{"formula": "TiWAl", "sg": "Fmm2", "xc": "DFT (PBEsol)", "longest Ti–neighbour distance in the first coordination sphere [Å]": 3.307}
{"formula": "HfPtS4 (hafnium platinum sulfide)", "sg": "P2/m", "xc": "DFT (LDA)", "average electron effective mass [m_e]": 0.44}
{"formula": "VW2NbS8", "sg": "Pmm2", "case": "+0.75% biaxial strain in the (010) plane", "xc": "PBE+D3(BJ)", "strain-induced change in total energy [meV per atom]": 1.465, "direction-averaged in-plane stress σ_ip (positive for tension) [GPa]": 1.882}
{"formula": "TaNb2P3 (tantalum niobium phosphide)", "sg": "P-6m2", "xc": "DFT (PBEsol)", "formation energy per atom [eV atom⁻¹]": -1.07}
{"formula": "WSSe", "sg": "P-3m1", "case": "+1.2% uniaxial strain along [1-100]", "xc": "PET-MAD-S 1.6+D3(BJ) (machine-learned potential)", "atomic volume [Å³ per atom]": 19.5}
{"formula": "YFeO3 (yttrium iron oxide)", "sg": "R-3", "xc": "MACE-MPA-0 (machine-learned potential)", "lowest zone-center optical phonon frequency (negative if imaginary) [cm-1]": -111.3}
{"formula": "rhombohedral LaAlO3", "case": "+2.25% uniaxial strain along [11-20], other dimensions held", "xc": "DFT (PBEsol)", "remark": "without LO-TO splitting", "highest-frequency Γ mode without LO–TO splitting [cm-1]": 724}
{"formula": "CoIr2Ni5Si8 (cobalt iridium nickel silicide)", "sg": "Pm", "xc": "GFN1-xTB (tight binding)", "atomic volume [Å³ per atom]": 14.0}